* α-cristobalite SiO₂(101) surface with 4.9 single silanol groups per nm², band of the rock of CH3 bonded to Si (mixed with the antisymmetric Si-C stretch of CH3 bonded to Si; the 2nd highest in wavenumber of 3 such; 2 modes per cell) at the reacting site before the step O-SiMe3* + SiCl4 → O-SiCl3* + SiMe3Cl (earlier: SiMe3(NMe2) binds at O-H and loses NMe2 as HNMe2), 1.6 nm² supercell: r2SCAN+rVV10 (remark: such values missed their lab check in r2SCAN+rVV10) harmonic wave number of the lowest-energy mode in the band 758 cm-1, harmonic vibrational frequency of the band's highest mode 768 cm-1
* bare (0001)-oriented Ru, band of the in-plane vibration of H bonded to three Ru (2 modes per cell) at the reacting site after the step Et* → CH2=CH2* + H* (earlier: Et is adsorbed alone), 1.0 nm² supercell: r2SCAN+rVV10 (remark: such values missed their lab check in r2SCAN+rVV10; the product may have lower forms) harmonic wave number of the lowest-energy mode in the band 852 cm-1, harmonic vibrational frequency of the band's highest mode 875 cm-1
* hydroxylated m-HfO₂(1̄11) surface (OH coverage: 2.3 nm⁻² terminal, 2.3 nm⁻² bridging), band of the antisymmetric C-H stretch of CH3 bonded to C (3 modes per cell) at the reacting site after the step O-H* + GaEt3 → O-GaEt2* + C2H6, 1.3 nm² supercell: r2SCAN+rVV10 (remark: such values missed their lab check in r2SCAN+rVV10; the product may have lower forms) harmonic wave number of the lowest-energy mode in the band 3055 cm-1, harmonic vibrational frequency of the band's highest mode 3077 cm-1
* β-Si₃N₄(101̄0) covered with NH₂ (4.5 nm⁻²) and NH (4.5 nm⁻²), band of the Hf-Cl stretch of Cl bonded to Hf (mixed with the wag of NH2 bonded to Si; the higher in wavenumber of 2 such; 2 modes per cell) at the reacting site after the step N-H* + HfCl4 → N-HfCl3* + HCl, 1.3 nm² supercell: r2SCAN+rVV10 (remark: such values missed their lab check in r2SCAN+rVV10; the product may have lower forms; less sure, as it couples to atoms that were held) harmonic wave number of the lowest-energy mode in the band 376 cm-1, harmonic vibrational frequency of the band's highest mode 384 cm-1
* bare (111)-oriented Ir, band of the bend of CH bonded to two C and Ru (the 5th highest in wavenumber of 5 such; 3 modes per cell) at the reacting site after the step Ru(EtCp)2 → C14H17Ru* + H* (Ru(EtCp)2 dissociates at a C-H bond of an ethyl's CH3), 1.0 nm² supercell: r2SCAN+rVV10 (remark: such values missed their lab check in r2SCAN+rVV10; the product may have lower forms) harmonic wave number of the lowest-energy mode in the band 805 cm-1, harmonic vibrational frequency of the band's highest mode 824 cm-1
* H-terminated Si(100)-(2×1) (one H per dimer atom), band of the Si-H stretch of SiH bonded to three Si (3 modes per cell) at the reacting site before the step Si-H* + Hf(NEt2)4 → Si-Hf(NEt2)3* + HNEt2, 1.2 nm² supercell: r2SCAN+rVV10 harmonic wave number of the lowest-energy mode in the band 2152 cm-1, harmonic vibrational frequency of the band's highest mode 2160 cm-1, harmonic vibrational frequency for an electric field normal to the surface 2160 cm-1, harmonic frequency for in-plane polarization 2154 cm-1
* bare (110)-oriented Mo, band of the antisymmetric C-H stretch of CH3 bonded to In (2 modes per cell) at the reacting site after the step InMe3 → InMe2* + Me*, 1.1 nm² supercell: r2SCAN+rVV10 (remark: such values missed their lab check in r2SCAN+rVV10; the product may have lower forms) harmonic wave number of the lowest-energy mode in the band 3123 cm-1, harmonic vibrational frequency of the band's highest mode 3137 cm-1
* bare W(110), band of the umbrella of CH3 bonded to Si and W (mixed with the antisymmetric deformation of CH3 bonded to Si and W; 2 modes per cell) at the reacting site after the step SiMe3(NMe2) → SiMe3* + NMe2*, 1.1 nm² cell: r2SCAN+rVV10 (remark: such values missed their lab check in r2SCAN+rVV10; the product may have lower forms) harmonic wave number of the lowest-energy mode in the band 1322 cm-1, harmonic vibrational frequency of the band's highest mode 1340 cm-1